Relaxed structures from a DFT study of Mg at the Σ9 (221)[1-10] symmetric tilt grain boundary in fcc Rh

They can include metastable forms and reference structures, such as a clean host or a free molecule. Learned potentials proposed many of the starting structures, and made any amorphous part.

A bicrystal and its third vector (MgRh151), relaxed in r2SCAN:
152
Lattice="5.3749 8.0623 0.0058 -5.3749 8.0623 0.0058 -0.0001 0.0178 24.6141" pbc="T T T"
Rh 0.67 2.047 0.543
Rh -2.014 10.11 0.544
Rh 0.668 10.11 0.544
Rh 3.359 10.11 0.543
Rh -0.673 4.207 1.096
Rh 2.013 4.206 1.101
Rh -0.673 12.271 1.118
Rh 2.016 12.268 1.101
Rh -2.017 6.541 1.678
Rh 0.671 6.541 1.684
Rh 3.358 6.546 1.674
Rh 0.671 14.608 1.68
Rh -3.361 8.725 2.365
Rh -0.673 8.724 2.363
Rh 2.015 8.725 2.359
Rh 4.702 8.727 2.364
Rh 0.67 2.915 3.011
Rh -2.023 10.97 3.018
Rh 0.677 10.97 3.018
Rh 3.359 10.977 3.011
Rh -3.361 5.167 3.602
Rh -0.673 5.165 3.602
Rh 2.015 5.167 3.608
Rh -0.673 13.227 3.594
Rh -4.705 7.392 4.24
Rh -2.016 7.387 4.242
Rh 0.67 7.387 4.248
Rh 3.359 7.392 4.24
Rh -0.673 1.563 4.901
Rh -3.354 9.634 4.898
Rh -0.673 9.632 4.909
Rh 2.008 9.634 4.892
Rh -2.018 3.83 5.513
Rh 0.672 3.83 5.519
Rh -2.014 11.895 5.518
Rh 0.668 11.895 5.518
Rh -0.673 6.046 6.148
Rh -0.673 14.119 6.142
Rh -3.375 6.052 6.155
Rh 2.029 6.052 6.161
Rh -4.695 8.275 6.789
Rh -2.018 8.265 6.784
Rh 0.672 8.265 6.784
Rh 3.349 8.275 6.783
Rh -0.673 2.452 7.395
Rh -3.368 10.512 7.397
Rh -0.673 10.532 7.398
Rh 2.022 10.512 7.391
Rh -2.021 12.765 8.048
Rh 0.676 12.765 8.048
Rh -2.021 4.702 8.051
Rh 0.675 4.702 8.057
Rh -3.333 6.925 8.696
Rh -0.673 6.929 8.696
Rh 1.987 6.925 8.702
Mg -0.673 14.977 8.777
Rh 0.678 1.13 9.296
Rh -2.02 9.186 9.286
Rh 0.674 9.186 9.286
Rh 3.351 9.192 9.296
Rh -0.673 3.373 9.925
Rh 2.021 3.381 9.938
Rh -0.673 11.446 9.931
Rh 2.008 11.443 9.938
Rh -2.014 5.548 10.632
Rh 0.669 5.548 10.638
Rh 3.348 5.518 10.661
Rh 0.681 13.58 10.667
Rh -3.37 7.898 11.18
Rh -0.673 7.9 11.186
Rh 2.024 7.898 11.186
Rh 4.702 7.932 11.259
Rh 0.677 2.014 11.763
Rh -2.016 10.058 11.761
Rh 0.671 10.058 11.761
Rh 3.353 10.076 11.763
Rh -3.356 6.061 12.86
Rh -0.673 6.056 12.855
Rh 2.01 6.061 12.866
Rh -0.673 14.113 12.856
Rh -2.017 3.894 13.404
Rh 0.671 3.894 13.41
Rh -2.017 11.951 13.403
Rh 0.671 11.951 13.403
Rh -0.673 1.562 13.989
Rh -3.359 9.621 14.002
Rh -0.673 9.622 13.993
Rh 2.013 9.621 13.996
Rh -4.704 7.439 14.674
Rh -2.017 7.439 14.674
Rh 0.672 7.439 14.68
Rh 3.359 7.439 14.674
Rh -3.362 5.185 15.318
Rh -0.673 5.186 15.319
Rh 2.016 5.185 15.324
Rh -0.673 13.246 15.318
Rh 0.671 2.936 15.917
Rh -2.017 10.999 15.917
Rh 0.671 10.999 15.917
Rh 3.358 10.998 15.917
Rh -3.36 8.776 16.566
Rh -0.673 8.776 16.559
Rh 2.014 8.776 16.56
Rh 4.702 8.776 16.561
Rh -2.016 6.532 17.21
Rh 0.67 6.532 17.216
Rh 3.358 6.532 17.21
Rh 0.671 14.595 17.215
Rh -0.673 4.27 17.824
Rh 2.015 4.27 17.829
Rh -0.673 12.333 17.827
Rh 2.014 12.332 17.829
Rh 0.671 2.054 18.463
Rh -2.017 10.116 18.462
Rh 0.671 10.116 18.462
Rh 3.358 10.116 18.463
Rh -3.361 7.898 19.088
Rh -0.673 7.898 19.088
Rh 2.015 7.898 19.094
Rh 4.702 7.898 19.088
Rh -2.017 5.636 19.701
Rh 0.671 5.636 19.707
Rh 3.359 5.635 19.701
Rh 0.671 13.698 19.707
Rh -0.673 3.394 20.361
Rh 2.014 3.394 20.367
Rh -0.673 11.458 20.364
Rh 2.015 11.457 20.367
Rh 0.671 1.171 21.006
Rh -2.017 9.234 21.005
Rh 0.671 9.234 21.005
Rh 3.358 9.233 21.006
Rh -3.36 6.982 21.592
Rh -0.673 6.983 21.592
Rh 2.015 6.982 21.598
Rh -0.673 15.045 21.598
Rh -2.016 4.734 22.241
Rh 0.67 4.734 22.247
Rh -2.015 12.795 22.247
Rh 0.67 12.795 22.247
Rh -0.673 2.549 22.924
Rh -3.36 10.612 22.936
Rh -0.673 10.611 22.93
Rh 2.014 10.612 22.931
Rh -4.704 8.273 23.515
Rh -2.017 8.276 23.508
Rh 0.672 8.276 23.508
Rh 3.358 8.274 23.509
Rh -3.359 6.114 24.062
Rh -0.673 6.116 24.062
Rh 2.013 6.114 24.067
Rh -0.673 14.176 24.067
